Calculated properties

Crystal  Case  Functional  Remark  Result
bare Ru(0001)  reaction AlMe3 → AlMe2* + Me* (AlMe3 = trimethylaluminium) at a full inhibitor layer of bis(dimethylamino)dimethylsilane (bound by SiMe2(NMe2)2 → SiC6H17N2* + ½ H2; 1.9 per nm²), less one molecule per cell,, 1.57 nm² cell  r2SCAN+rVV10  not checked against measurements  adsorbed-product state energy with respect to the isolated reactants -2.43 eV
the reaction CH3C(O)O* → CH2C(O)O* + H* on Mo(111)  -  rev-vdW-DF2  not checked against measurements  ΔE_rxn (species adsorbed separately) -0.36 eV